Calculated properties

CCSD(T)//PBE0-D3(BJ) run on gas-phase reaction ZrCp(OEt)3 → ZrCp(OEt)2 + OEt (remark: not checked against measurements) finished: bond dissociation energy at 298 K (as an enthalpy) = 451.1 kJ/mol
ωB97M-V//PBE0-D3(BJ) run on gas-phase reaction AsMe2Ph → AsMe2 + Ph (remark: not checked against measurements) finished: bond dissociation energy at 298 K (as an enthalpy) = 314.9 kJ/mol, Δ_rG (298 K, 1 bar) = 260 kJ/mol, Δ_rG (500 K, 1 bar) = 222 kJ/mol, Δ_rG (700 K, 1 bar) = 185 kJ/mol